Calculated properties

Crystal  Space group  Case  Method  Remark  Result
aluminum nitride  -  nearest-neighbor Mg$_\text{Al}$–Ca$_\text{Al}$ pair, charge +1, spin 3/2, about Cs symmetry, nucleus: Al with 4 N at 1.85 to 1.95 Å, 4.08 Å from the atom with the most spin, mean of 2 alike  PBEsol on HSE06 geometries  a state with opposed spins is lower; the ground state is unsure  quadrupole coupling eQVzz/h of ²⁷Al 9.28 MHz; net spin on the atom (in its Voronoi cell) 0.002 electrons
amorphous Ga-Zn oxide (Ga:Zn = 1:5)  -  O atom (bonded to 1 Ga and 3 Zn; 3.21 Å from the defect) at an O vacancy holding one H (charge +1; as H on metal; the missing O was bonded to 1 Ga and 3 Zn; nearest metals Zn at 1.9 Å, Ga at 2.0 Å, Zn at 2.0 Å, Zn at 2.4 Å and Zn at 3.1 Å)  LAK on r2SCAN geometries  such values missed their lab check; a learned potential made the glass; the sign means little, as η is near 1  quadrupole coupling C_Q of ¹⁷O -1.65 MHz
elementary step SiH$_2$Cl$_2$* → SiHCl$_2$* + H* on the Si termination of TaSi$_2$(10$\bar{1}$2) at 7.9 nm⁻² Br precoverage  -  1.53 nm² of surface per periodic cell  rev-vdW-DF2  this method missed its lab check on clean surfaces' barriers; the layer has a lower arrangement that the search missed; the surface itself rearranges; the layer rearranges into a higher form than its reference, and a lower one may exist; may include a further rebuilding of the surface; the barrier may be far too high, as the top wasn't joined to the reactant; no saddle, as the path falls straight to the products  energy of the proposed path's top relative to the gas-phase reactant 1.22 eV
oxygen vacancy near the a-Hf$_{0.5}$Zr$_{0.5}$O$_2$/a-SiO$_2$ interface  -  1.9 Å into the amorphous Hf0.5Zr0.5O2 from interface 1, total charge +1, reaction: H in the O vacancy → the vacancy + H on a nearby anion  DFT (r2SCAN)  one path at one site in one model; the products have a lower arrangement; only H's modes are counted; not checked against measurements  zero-point correction to the forward barrier (with hydrogen) -0.062 eV; zero-point correction to the forward barrier (with deuterium) -0.044 eV; zero-point correction to the reverse barrier (with hydrogen) -0.183 eV; zero-point correction to the reverse barrier (with deuterium) -0.129 eV; zero-point correction to the reaction energy (with hydrogen) 0.121 eV; zero-point correction to the reaction energy (with deuterium) 0.085 eV
bare Si0.5Ge0.5(100), with buckled dimers (p(2×2))  -  surface Ge atom (bonded to 2 Si and Ge, and to Si of the adsorbate; 0.4 Å below the adsorbate-free surface's top heavy atom) beside reacted trisilylamine (split into SiH3 (on Ge) and H6NSi2 (on Si)), coverage 0.82 per nm²  r2SCAN on r2SCAN+rVV10 geometries  one random arrangement of the alloy; other products may be lower  Bader charge of Ge (ground state) -0.30 e; Bader charge of Ge (with the core hole, counting its charge) -0.95 e
CF$_2$ on Cl-functionalized α-cristobalite SiO$_2$(101) (4.9 Cl per nm²)  -  0.61 intact molecules per nm²  r2SCAN+rVV10  at best metastable, as a reacted form is lower in r2SCAN+rVV10  shortest nonbonded distance from adsorbate C to surface Cl 3.14 Å; largest change in C-F bond length on adsorption -0.002 Å
Al-terminated Ni$_2$Al$_3$(10$\bar{1}$1) with an adlayer of C atoms  -  1.21 nm² of surface per periodic cell  rev-vdW-DF2  the surface itself rearranges; at best metastable in rev-vdW-DF2; lies above a mixture of thinner and denser layers in rev-vdW-DF2  work function (10.8 per nm²) 4.46 eV; mean Bader charge per adsorbate (10.8 per nm²) -2.51 e
H$_2$PO$_4$⁻-mediated Si–O bond scission in the SiO$_2$ model cluster Si(OSiH$_3$)(OH)F-OSiH$_3$ in water  -  with 3 extra explicit water molecules and 1 M etchant, via an associative route other than the lowest route identified  PBE0-D3(BJ)/SMD//B3LYP-D4  this method missed its lab check  Gibbs energy barrier at 25 °C (largest rise from the reactants or any minimum reached first) 52.1 kJ/mol
beta-gallium(III) oxide  C2/m  nearest-neighbor Zr$_\text{Ga}$–Zn$_\text{Ga}$ pair, net charge 0, at the Ga lattice position having 6 O atoms 1.94 to 2.07 Å away  DFT (r2SCAN)  -  Bader charge of O (one atom 1.3 Å from the defect's centre) -1.29 e; Bader charge of O (one atom 1.6 Å from the defect's centre) -1.32 e; Bader charge of O (one atom 2.4 Å from the defect's centre) -1.29 e; Bader charge of O (one atom 2.5 Å from the defect's centre) -1.30 e; Bader charge of O (one atom 2.6 Å from the defect's centre) -1.32 e; Bader charge of O (one atom 2.7 Å from the defect's centre) -1.34 e
amorphous In-Ga-Zn oxide (In:Ga:Zn = 1:3:6)  -  O atom (bonded to 1 Ga and 3 Zn; 2.95 Å from the defect) at interstitial H (charge -1; as a hydroxyl; nearest metals Zn at 2.3 Å, Zn at 2.3 Å, Zn at 2.6 Å, Zn at 2.7 Å and In at 2.8 Å)  DFT (r2SCAN)  not checked against measurements; a learned potential made the glass; metals trap two of the electrons, and in HSE06 such forms are almost never as stable as charge +1; without the cell's charged background, about 0.2 eV higher per unit of positive charge; with the core hole its sign may differ  initial-state O 1s binding-energy shift (relative to its element's mean in the defect-free film) 0.45 eV; initial-state O 1s binding-energy shift (relative to the same atom without the defect) 0.15 eV
amorphous Ga-Zn oxide (Ga:Zn = 1:2)  -  Ga atom (bonded to 4 O at 1.79 to 1.99 Å), defect-free, quenched sample 6  HSE06 on r2SCAN geometries  such values missed their lab check; a learned potential made the glass  quadrupole coupling C_Q of ⁷¹Ga 29.7 MHz
Be on Ti's site in amorphous Ti42Si8N50  -  mean over sites  DFT (r2SCAN)  not checked against measurements; a learned potential made the glass; only 1 site gave a value; sites were chosen for an easy hop of the host's atom  activation energy of the vacancy hop relative to Ti's own (barrier difference less binding) -1.04 eV
zirconium disilicide  Cmcm  Ar at a vacancy trap on the Zr sublattice  PBEsol on rescaled r2SCAN geometries  not checked against measurements  log10 of the vacancies per host atom needed to trap half of the Ar (100 °C) -48.8; log10 of the vacancies per host atom needed to trap half of the Ar (400 °C) -26.9; log10 of the vacancies per host atom needed to trap half of the Ar (800 °C) -16.8
gaseous dimethylzinc (ZnMe2)  -  C atom (bonded to 3 H and Zn; one of 2 alike), isolated gas-phase molecule  all-electron r2SCAN ΔSCF on r2SCAN+rVV10 geometries  its lab check passed, but lacked some of these elements  core-level C 1s binding-energy shift (relative to C bonded to 4 H in gaseous CH4) -1.30 eV
h-BN  P63/mmc  N on B's site next to O on N's site, at the measured lattice, charge 0, spin 1/2, about Cs symmetry, nucleus: B with 3 N at 1.44 to 1.45 Å, 3.25 Å from the atom with the most spin  DD-PBE0 on HSE06 geometries  -  isotropic ¹¹B hyperfine coupling a -0.06 MHz; axial ¹¹B hyperfine coupling b (A∥ = a + 2b) 0.61 MHz; quadrupole coupling eQVzz/h of ¹¹B 3.74 MHz; net spin on the atom (in its Voronoi cell) 0.001 electrons
initially bare bixbyite Y2O3(111), after replacing 6.2 O per nm² by 2 Br each  -  reaction O(surface) + Br2(g) → 2 Br(surface) + 1/2 O2(g), 1.94 nm² cell  rev-vdW-DF2//r2SCAN+rVV10  not checked against measurements; a rebuilt layer, which a real surface needn't reach  mean reaction energy (from zero up to this coverage) -0.27 eV